We ran r2SCAN on SnMoSe4 (space group P-6m2) (+2.25% biaxial strain in the (0001) plane, other dimensions held) and found that its electronic DOS in a window of about ±0.2 eV centered on the Fermi energy is 0.203 states/eV per atom.
We ran PBE on Co1 Ni1 W2 (space group Pmmm) (on the lattice of W2PtNi) and found that its electronic DOS in a window of about ±0.2 eV centered on the Fermi energy is 0.882 states/eV per atom and its average electron speed at the Fermi level is 3.353 10⁵ m/s.